DFT results

vdW-DF-cx run on NbTiO4 (100) [Cmmm, orthorhombic], 6.6 Å film finished: calculated band gap = 0.00 eV